First-principles data

Formula, Symmetry, System, Theory, Remark, Ionization energy [eV], measured
C40 chromium disilicide, P6222, "(10-11) facet, 2 Si termination above Si, from the bulk band edges", r2SCAN, -, 4.85, -
Sn2IF3, Cmcm, "(172) facet, Sn0.5I0.5 (out of Sn2IF3) termination above Sn1.5I0.5F3 (out of Sn2IF3) and Sn2IF3, from the bulk band edges", HSE06, -, 5.98, -
Ag2ZnSiO4, I-4, "(110) facet, a half layer of AgZn termination above O, from the bulk band edges", r2SCAN, -, 5.84, -
CaNb2O4, Pbcm, "(110) facet, 2 Nb termination above 4 O and Ca, from the bulk band edges", HSE06, -, 3.92, -
ZrCoBi, F-43m, "(111) surface, ending in Zr over Co, from the bulk band edges", r2SCAN, -, 3.71, -
BaBi2O6, Fddd, "(011) facet, O termination above O and Bi, from the bulk band edges", r2SCAN, -, 7.33, -
SrSbAsO6, P312, "(0001) surface, ending in half a plane of Sr over 3 O, from the bulk band edges", HSE06, -, 5.47, -
SrZnPdF6, P312, "(11-20) surface, ending in F over F and F, from the bulk band edges", HSE06, -, 8.50, -
Ba2LuSbO6, Fm-3m, "(111) surface, ending in half a plane of Lu over BaO3, from the bulk band edges", HSE06, -, 3.99, -
Ca2InOsO6, P21/c, "(010) facet, O termination above O, from the bulk band edges", HSE06, -, 6.11, -
TbAl3Cl12, P3112, "(10-10) facet, 2 Cl termination above 2 Al, 4 Cl, 2 Cl, Tb (out of TbCl2) and 4 Cl, from the bulk band edges", r2SCAN+rVV10, 4f levels left out, 8.88, -
CuZn3InS5, P1, "(02-1) surface, ending in CuZn3InS5 over S, from the bulk band edges", r2SCAN, -, 5.41, -
ScAsS3, Pnma, "(101) facet, As termination above S and S, from the bulk band edges", r2SCAN+rVV10, -, 5.29, -
C8H8DyNO9, P-1, "(110) surface, ending in O over 3 H, from the bulk band edges", HSE06, 4f levels left out, 6.79, -
C16H12N2O5Pb, C2/c, "(010) surface, ending in 2 O over 2 H, from the bulk band edges", r2SCAN+rVV10, -, 5.78, -
RbCaBr3 (rubidium calcium bromide), Pnma, "(010) facet, Br termination above Ca, from the bulk band edges", r2SCAN+rVV10, -, 6.95, -
LiZn(SO4)F, Pnma, "(100) surface, ending in O over ZnSO2, from the bulk band edges", HSE06, -, 9.40, -
Mg2PdO4, Cmmm, "(201) facet, O termination above Mg2PdO2, from the bulk band edges", HSE06, -, 7.08, -
Mn3Nb6O11, P-3m1, "(10-10) facet, a half layer of O termination above MnO, from the bulk band edges", r2SCAN+U, -, 4.06, -
La2O2(CN2), P-3m1, "(0001) surface, ending in O over La, from the bulk band edges", HSE06, -, 6.03, -
antifluorite beryllium carbide, -, "(331) facet, Be termination above C, from the bulk band edges", r2SCAN, -, 4.31, -
HgGa4P4Se, R3m, "(0001) facet, a half layer of Hg termination above Se, from the bulk band edges", r2SCAN, -, 4.87, -
NbRuSb half-Heusler, -, "(110) facet, NbRuSb termination above NbRuSb, from the bulk band edges", r2SCAN, -, 4.36, -
33R-silicon carbide, -, "(01-12) facet, C termination above Si, C, Si (out of SiC) and C, from the bulk band edges", HSE06, -, 6.58, SiC (phase not stated): ionisation energy 6.46 eV (p-type; sum of electron affinity and band gap)